| formula | case | functional | remark | (+2/0) charge transition level above the VBM of orthorhombic HfO2 [eV] |
|---|---|---|---|---|
| vacant O site near the interface of orthorhombic-phase HfO2(100) on amorphous SiO2 | 4.4 Å into the amorphous SiO2 from interface 1, at a site bonded to 2 Si | TASK | one site in one model; not converged with the cell's size; the same calculation in HSE06 missed its lab check | 3.78 |